With HSE06 hybrid DFT, we obtain for a (100) slab of tetragonal SrRu2GeAs [I4mm, tetragonal] (film thickness 8.5 Å) a calculated band gap of 0.00 eV.
With DFT (PBEsol), we obtain for tetragonal Zr2NbCN2 [I4/mmm, tetragonal] a volume of 11.6 Å³ per atom.
With DFT (PBEsol), we obtain for a neutral Si vacancy (site 5 of 6) in VMoPt4Si6 [Pm] (24-atom cell) a density of states within about 0.4 eV of the Fermi level of 0.418 states/eV per atom.
When KMnCl3 (β, Pnma) is measured, the ordered moment is 3.78 μB (for Mn, spiral magnetic structure). Calculations on triclinic KMnCl3 (potassium manganese trichloride) [P-1, triclinic] with DFT-LDA yield a largest spin moment on one atom of 4.695 μB.
With HSE06 hybrid DFT, we obtain for trigonal ordered AlP0.75As0.25 [P3m1, trigonal] a calculated widest gap near the Fermi level of 2.405 eV and a calculated gap between filled and empty levels of 2.405 eV.
Calculations on a neutral S vacancy in TaWSSe3 [P-3m1] (36-atom cell) with r²SCAN+rVV10 yield a mean outward shift of the defect site's first shell of neighbours of 0.011 Å and a largest shift of a host atom of 0.108 Å.
With DFT (PBEsol), we obtain for magnesium-site indium in orthorhombic MgVO3 [Cmcm, orthorhombic] (on 1 of 6 sublattice sites) (remark: doubtful) a calculated widest gap near the Fermi level of 2.378 eV.
Calculations on manganese-site vanadium in tetragonal MnPtNi2N [P4/mmm, tetragonal] (on 1 of 8 sublattice sites) with PBEsol+DMFT yield a largest lasting moment of a d shell in the paramagnet of 3.511 μB and a largest instantaneous moment of a d shell of 3.684 μB.
Calculations on a neutral tantalum monovacancy (site 3 of 3) in triclinic Hf2Ta3Mo3C8 [P1, triclinic] (relative to the pure elements, supercell of 32 atoms) with r2SCAN meta-GGA yield a formation energy of 4.12 eV.
With BEEF-vdW, we obtain for a neutral nickel monovacancy in hexagonal Ni3Zn4 [P63/m, hexagonal] (28-atom supercell) a density of states within about 0.4 eV of the Fermi level of 0.535 states/eV per atom.
Calculations on a (11-20) slab of rhombohedral Ba2NiP [R3m, rhombohedral] (film thickness 8.2 Å) with rev-vdW-DF2 yield a density of states within about 0.2 eV of the Fermi level of 0.587 states/eV per atom.
Calculations on Zn substituting for Mg (4-fold site) in Mg2Ge [P31m] (1 in 18) with r2SCAN meta-GGA yield a density of states within about 0.4 eV of the Fermi level of 0.189 states/eV per atom.
Calculations on a (001) slab of orthorhombic BiAlO3 [Pcca, orthorhombic] (film thickness 19.6 Å) with HISS+SOC yield a calculated band gap of 3.13 eV.
With r²SCAN+D3(BJ), we obtain for a (001) slab of tetragonal ordered Sr0.8Ca0.2O [I4/m, tetragonal] (film thickness 10.1 Å) an electron affinity of 0.79 eV.
With PET-MAD-S 1.6 (machine-learned potential), we obtain for a neutral Te vacancy in CdInGaSe2Te2 [C2] (35-atom cell, from the pure elements) a formation energy of 2.26 eV.
Calculations on the (110) surface of Co3Ni2Al5 [P4/mmm] (8.0 Å film) with r2SCAN meta-GGA yield a mean distance to the nearest neighbour of 2.412 Å, a distance between the film's outermost nuclei of 6.171 Å and a shortest distance between two atoms of 2.361 Å.